DFT (r2SCAN) run on IrPdNi2Si2 (P4mm), Al substituting for Si (next to 1 Ir, 4 Ni and 4 Pd), 1 in 8 finished: density of states within about 0.4 eV of the Fermi energy = 0.430 states/eV per atom
N12 run on Yb₅Cu₂Cd (I4/mcm) finished: density of states within about 0.4 eV of the Fermi energy = 0.573 states/eV per atom
DFT (r2SCAN) run on FeCoAl2 (P4/mmm), Zn substituting for Al, 1 in 16 finished: density of states within about 0.4 eV of the Fermi energy = 0.549 states/eV per atom, DOS spin polarization near E_F = -21.23 %, net spin magnetic moment per cell = 3.201 Bohr magnetons, maximum atom-resolved spin moment = 1.649 Bohr magnetons
hybrid DFT (HSE06) run on tau-manganese aluminum (P4/mmm) finished: density of states within about 0.4 eV of the Fermi energy = 0.381 states/eV per atom, DOS spin polarization near E_F = -44.09 %, maximum atom-resolved spin moment = 3.885 Bohr magnetons [measured: MnAl (τ, P4/mmm): ordered moment 1.94 μB (for Mn)]
BLYP run on ZrNiSi (P4/nmm) finished: density of states within about 0.4 eV of the Fermi energy = 0.682 states/eV per atom
DFT (PBEsol) run on Mg₃Ru₃Ga₂B (P-62m) finished: density of states within about 0.4 eV of the Fermi energy = 0.543 states/eV per atom
DFT (PBEsol) run on MgRuO₃ (P6₃22) finished: density of states within about 0.4 eV of the Fermi energy = 0.570 states/eV per atom, Hill-averaged shear modulus G_H = 66.60 GPa, Young's modulus (Voigt–Reuss–Hill average) = 171.3 GPa, elastic stiffness c11 = 186.1 GPa, elastic stiffness c12 = 88.91 GPa, elastic stiffness c13 = 60.41 GPa
r2SCAN+SOC run on ordered Ag₃In₀.₅Al₀.₅ (R-3), In_Al⁰, cell size N_atoms = 32 finished: density of states within about 0.4 eV of the Fermi energy = 0.261 states/eV per atom
DFT (PBEsol) run on Ta₂MoZnGa (Pmc2₁) finished: density of states within about 0.4 eV of the Fermi energy = 0.370 states/eV per atom
DFT (r2SCAN) run on Co₄PtNi₁₅ (P4/mmm), Ga_Co (site 1 of 2), 25% Ga doping (remark: doubtful: the cell isn't fully relaxed) finished: density of states within about 0.4 eV of the Fermi energy = 1.012 states/eV per atom, DOS spin polarization near E_F = -67.12 %, net spin magnetic moment per cell = 15.7 Bohr magnetons, maximum atom-resolved spin moment = 2.020 Bohr magnetons
hybrid DFT (HSE06) run on Au₅In (P4/mmm), Pb_In, 1-in-4 replacement finished: density of states within about 0.4 eV of the Fermi energy = 0.277 states/eV per atom
MS-B86bl run on NbCrTe5 (P21/m) finished: density of states within about 0.4 eV of the Fermi energy = 0.271 states/eV per atom, DOS spin polarization near E_F = 20.86 %, maximum atom-resolved spin moment = 3.032 Bohr magnetons
vdW-DF2 run on Mg₂Mo₃O₈ (P6₃mc), W_Mo, 1-in-6 replacement (remark: doubtful: a label or description may not fit the structure that was computed) finished: density of states within about 0.4 eV of the Fermi energy = 0.071 states/eV per atom
r2SCAN+SOC run on LaNi₃GaB (P-31m) finished: density of states within about 0.4 eV of the Fermi energy = 0.605 states/eV per atom
optB88-vdW run on NbW₃Se₆Te₂ (Pm) finished: density of states within about 0.4 eV of the Fermi energy = 0.312 states/eV per atom
PBEsol+U run on cobalt metastannate (CoSnO₃) (R-3) (remark: doubtful: the run may have ended in a false, metastable or unconverged electronic or spin state) finished: density of states within about 0.4 eV of the Fermi energy = 0.518 states/eV per atom, DOS spin polarization near E_F = -99.69 %
DFT (LDA) run on δ-titanium(III) nitride finished: density of states within about 0.4 eV of the Fermi energy = 0.418 states/eV per atom
hybrid DFT (HSE06) run on Pt₃SSe₂Te₃ (Cm), Vac_Se⁰ (site 2 of 2), cell size N_atoms = 27 finished: density of states within about 0.4 eV of the Fermi energy = 0.223 states/eV per atom
hybrid DFT (HSE06) run on Pt₆AuIn (P4/mmm) finished: density of states within about 0.4 eV of the Fermi energy = 0.614 states/eV per atom
DFT (r2SCAN) run on YGaAl₂ (P4/mmm), In_Al, 1-in-16 replacement finished: density of states within about 0.4 eV of the Fermi energy = 0.323 states/eV per atom
rev-vdW-DF2 run on NpCo₂ (Fd-3m), La_Np, 25% La doping (remark: doubtful: the run may have ended in a false, metastable or unconverged electronic or spin state) finished: density of states within about 0.4 eV of the Fermi energy = 2.101 states/eV per atom, DOS spin polarization near E_F = 1.58 %, net spin magnetic moment per cell = 1.655 Bohr magnetons, maximum atom-resolved spin moment = 2.046 Bohr magnetons
r2SCAN+rVV10 run on δ-tungsten mononitride finished: density of states within about 0.4 eV of the Fermi energy = 0.500 states/eV per atom
r2SCAN+SOC run on Sr2Pd4Ge3Si (P-4m2) finished: density of states within about 0.4 eV of the Fermi energy = 0.479 states/eV per atom
DFT (LDA) run on Ti₆CuTe₂ (P-62m) finished: density of states within about 0.4 eV of the Fermi energy = 0.945 states/eV per atom